First-principles data

| formula | space group | functional | B0 [GPa] |
|---|---|---|---|
| RhRu5 | Cm, no. 8 | PBEsol | 340 |
| Ti8C5 | R-3m, no. 166 | PBEsol | 182 |
| AlZn3Pt4 | I4/mmm, no. 139 | r2SCAN | 200 |
| MnPrO4 | I41/amd, no. 141 | r2SCAN | 121 |